Calculated properties

K2CuAlP2 (potassium copper aluminum phosphide) in No. 72 was studied in DFT-HSE06, where its theoretical least direct gap equals 1.84 eV. InSeI in No. 160 was studied in DFT-HSE06, where its theoretical least direct gap equals 1.07 eV. Within DFT-HSE06, cubic Rb3Sb in Fm-3m is found to have a theoretical least direct gap of 1.25 eV. When it is measured, the band gap is 1.0 eV (cubic, Li3Bi type, p-type). AlCrVTe4 in Pmc21 was studied in DFT-r2SCAN, where its theoretical least direct gap equals 0.67 eV. Within DFT-HSE06, SrNd2Se4 (strontium neodymium selenide) in No. 122 (remark: 4f levels left out) is found to have a theoretical least direct gap of 2.51 eV. Ba2BiScO6 (barium bismuth scandium oxide) in No. 12 was studied in DFT-PBE, where its theoretical least direct gap equals 1.65 eV. Within DFT-HSE06, V2TeSeI2 in No. 44 is found to have a theoretical least direct gap of 0.98 eV. Within DFT-HSE06, (PI4)(PO2I2) in P1 is found to have a theoretical least direct gap of 1.98 eV. Within DFT-HSE06, LuY2O4Br in No. 123 is found to have a theoretical least direct gap of 3.27 eV, a density of 6.05 g/cm³ and an energy above competing phases of 174 meV/atom. VI2 (vanadium iodide) in No. 62 was studied in DFT-HSE06, where its theoretical least direct gap equals 3.33 eV. Within r2SCAN+rVV10, CsCd2Se3 (cesium cadmium selenide) in No. 1 is found to have a theoretical least direct gap of 1.70 eV. Within DFT-r2SCAN, brownmillerite Sr2In2O5 is found to have a theoretical least direct gap of 1.46 eV.